Computed values

Calculations on Li5 Ni3 O10 Ti2 (P-1, No. 2) with r2SCAN+U yield a rigidity modulus of 84 GPa and an E of 210 GPa.